Simulation summary

At the r2SCAN level, a Ga atom (with a share of the trapped electrons; neighbours O at 1.84, 1.87, 1.90 and 1.91 Å; nearest metal In at 3.07 Å; 2.26 Å from the defect) at an O vacancy (charge 0; the missing O was bonded to 1 In, 1 Ga and 1 Zn; nearest metals In at 1.8 Å, Zn at 1.9 Å, Ga at 2.3 Å, In at 2.9 Å and In at 3.5 Å) in amorphous InGaZnO4 (remark: such values missed their lab check; a learned potential made the glass) shows a ⁷¹Ga QCC (C_Q) of 32.4 MHz and an EFG tensor asymmetry of 0.54.